Formula	Symmetry	Method	Shear modulus [GPa]	Elastic modulus (E) [GPa]	observed
Zn₅Cu₂Pd	#139	r2SCAN	35	96	-
Zr₃S	#86	r2SCAN	60	156	-
ZnCu₆Ge	#187	PBEsol	50	134	-
GaPdDy	#62	r2SCAN	26	73	-
Sc₂GeTe₄	#74	r2SCAN+rVV10	31	76	-
La₄BaO₆	#63	r2SCAN	43	114	-
AgSrP	#194	r2SCAN	40	98	-
SrGa2Se4	Cccm	r2SCAN+rVV10	22	56	-
Lu₅C₂Cl₉	#2	r2SCAN	18	46	-
CoV	#221	r2SCAN	105	270	-
Ga₂SbP	#115	r2SCAN	43	107	-
cubic perovskite potassium tantalate	-	r2SCAN+rVV10	137	339	shear modulus 124 GPa, Young's modulus 316 GPa
CrNi₂Se₄	#12	r2SCAN	32	84	-
Sr₃Ge₂Se₇	#14	r2SCAN+rVV10	16	42	-
Sr2Zn3As2O2	I4/mmm	r2SCAN+rVV10	49	122	-
Ti₃Sc₂Ge₄	#14	r2SCAN	78	191	-
In₃Te₄	#166	r2SCAN+rVV10	17	43	-
Zr6GaTe2	P-62m	r2SCAN	48	127	-
SrLaO2(O2)	Amm2	r2SCAN+rVV10	31	77	-
HgEu₃O	#221	r2SCAN+rVV10	29	75	-
V₃AlO₉	#15	r2SCAN+U	35	85	-
SrZr7Ta8C16	P-1	r2SCAN	197	473	-
HgMg₄S₅	#36	r2SCAN	20	53	-
Co₃USi₂	#12	r2SCAN+rVV10	96	243	-